First-principles data

| Compound | Symmetry | Case | Theory | Result |
|---|---|---|---|---|
| HfPd12In3 | P4/mmm | Pt substituting for Pd (site 2 of 5), 1 in 24 | DFT (PBEsol) | substitution energy 0.1 eV |
| rhombohedral Mo6Ni7 (10-11) | R-3m, rhombohedral | film thickness 8.0 Å | DFT (PBEsol) | work function 4.5 eV |